First-principles data

When Ra2ScO3Cl [P4/nmm, #129] is calculated with r2SCAN meta-GGA, the theoretical spin-orbit-corrected direct band-gap energy is 4.23 eV.